{"formula": "Ni2Al3", "sg": "#164", "case": "freestanding 0.85-nm-diameter nanowire oriented along the [2-1-10] direction, 17 atoms per repeat, as Al10Ni7", "xc": "RPBE on rescaled r2SCAN geometries", "remark": "this method missed its lab check on elements' work functions", "work function Φ [eV]": 4.03}